Computed values

Ge (space group No. 227), ordered alloy with bismuth at a site fraction x = 1/16 on the germanium sublattice, neutral Ge15Bi cell of symmetry F-43m, in tension along [111], other stresses relaxed / r²SCAN / spacing of the Ge-Ge neighbours stretched most by the load at 0% strain in tension 2.504 Å / spacing of the Ge-Ge neighbours stretched most by the load at 1% strain in tension 2.519 Å / spacing of the Ge-Ge neighbours stretched most by the load at 2.5% strain in tension 2.546 Å / spacing of the Ge-Ge neighbours stretched most by the load at 5% strain in tension 2.598 Å / spacing of the Ge-Ge neighbours stretched most by the load at 7.5% strain in tension 2.660 Å / spacing of the Ge-Ge neighbours stretched most by the load at 10% strain in tension 2.731 Å